{"formula": "MnCoPt3Ni3", "sg": "P-4m2", "case": "-2.25% biaxial strain in the (001) plane, other dimensions held", "xc": "r²SCAN", "electronic density of states near the Fermi level (within about 0.2 eV) [states/eV per atom]": 1.148, "spin polarization ratio near the Fermi energy [%]": 16.88, "largest on-site spin moment [μ_B]": 3.475}
{"formula": "Si₄Ge₃C", "sg": "P4̄3m", "xc": "LAK", "remark": "doubtful", "electronic density of states near the Fermi level (within about 0.2 eV) [states/eV per atom]": 0.013}
{"formula": "Co2Ni3Cu2", "sg": "R3m", "case": "-2% biaxial strain in the (0001) plane", "xc": "AM05", "electronic density of states near the Fermi level (within about 0.2 eV) [states/eV per atom]": 1.006, "spin polarization ratio near the Fermi energy [%]": -64.09, "largest on-site spin moment [μ_B]": 1.695}
{"formula": "VTaC₂", "sg": "P4/mmm", "xc": "GGA-PBE", "electronic density of states near the Fermi level (within about 0.2 eV) [states/eV per atom]": 0.490, "average Fermi velocity [10⁵ m/s]": 5.295}